DFT results

r2SCAN+rVV10 gives BiO₄Sc in P2/c (remark: with a line 92% as strong at 374 cm⁻¹) a position of the strongest infrared absorption line of 434 1/cm.
r2SCAN+rVV10 gives Bi₂Pb₂Se₅ in P-3m1 a position of the strongest infrared absorption line of 65 1/cm, an IIR of the most intense line of 3621 km/mol per formula unit, a volume-normalized sum of all IR mode intensities of 17.79 km/mol per Å³, a fraction of the total IR intensity in the strongest line of 78 % and a maximum phonon frequency ω_max at the Gamma point (no NAC) of 174 1/cm.
r2SCAN+rVV10 gives AgInSe₄Sn in I-4 a position of the strongest infrared absorption line of 206 1/cm, an IIR of the most intense line of 332 km/mol per formula unit, a volume-normalized sum of all IR mode intensities of 5.21 km/mol per Å³, a fraction of the total IR intensity in the strongest line of 33 % and a maximum phonon frequency ω_max at the Gamma point (no NAC) of 239 1/cm.
r²SCAN predicts that Al₄CuGaSe₈ in P-4 (remark: with a line 96% as strong at 313 cm⁻¹) has a position of the strongest infrared absorption line of 336 1/cm.